DFT results

When N substituting for O in MgZnO2 in R-3m (1 in 14) is calculated with WC (remark: doubtful: it includes the strain energy of another functional's geometry), the substitution energy E_sub is 4.91 eV.